{"compound": "LiBiCdCl6", "space_group": "R3", "method": "r2SCAN+rVV10", "formation energy from the elements [eV atom⁻¹]": -1.5}
{"compound": "NaSr4N2I3", "space_group": "R-3m", "method": "r2SCAN+rVV10", "D_calc [g/cc]": 4.74, "energy relative to competing phases [meV/atom]": 22, "atomisation energy per atom [eV atom⁻¹]": 3.64}
{"compound": "ErBiGeO5", "space_group": "Pbca", "system": "neutral V_{O} center", "method": "DFT-r2SCAN", "remark": "4f moments left out", "vacancy-induced Δμ_tot [μB]": 0.00}
{"compound": "NbRuP", "space_group": "Pnma", "method": "DFT-r2SCAN", "calculated band gap [eV]": 0.0}